DFT results

Calculations on an O atom (bonded to 2 In, 1 Ga and 1 Zn at 1.92 to 2.29 Å) in In-Ga-Zn oxide (amorphous, 1:1:4 metal atomic ratio) (defect-free quenched configuration #3) with LAK on r2SCAN geometries (remark: such values missed their lab check; a learned potential made the glass) yield an electric quadrupole coupling constant C_Q of the O-17 nucleus of -2.17 MHz.